DFT results

| crystal | case | method | remark | mean formation energy per adsorbate at 11.7 per nm², against F2(g) [eV] | mean formation energy per adsorbate at 13.7 per nm², against F2(g) [eV] |
|---|---|---|---|---|---|
| F adatom overlayer on Al/Ir-terminated IrAl(110) | simulation cell of 1.02 nm² in the surface plane | r2SCAN+rVV10//rev-vdW-DF2 | not checked against measurements; the surface itself rearranges; may be far too high, as forms that rebuild the surface were set aside | -3.64 | -3.67 |